| crystal | functional | remark | result |
|---|---|---|---|
| N2H4* dissociation to 2 NH2* on Rh(211) | harmonic transition-state theory on RPBE//rev-vdW-DF2 | - | log10 of the forward rate constant in s⁻¹ (200 °C) 11.5; log10 of the forward rate constant in s⁻¹ (300 °C) 11.9; log10 of the forward rate constant in s⁻¹ (400 °C) 12.2; log10 of the backward rate constant in s⁻¹ (300 °C, per site at unit coverages) -7.6; log10 of the reaction probability per collision from the gas (300 °C) 0.0 |
| conversion of adsorbed CH2CHCHCO and adsorbed oxygen into adsorbed CHCHCHCO and adsorbed OH on Ru(0001) | harmonic transition-state theory on rev-vdW-DF2 | this method missed its lab check on barriers | log10 of the forward rate constant in s⁻¹ (200 °C, per site at unit coverages) -2.4; log10 of the forward rate constant in s⁻¹ (300 °C, per site at unit coverages) 0.3; log10 of the forward rate constant in s⁻¹ (400 °C, per site at unit coverages) 2.2; log10 of the backward rate constant in s⁻¹ (300 °C, per site at unit coverages) 2.7 |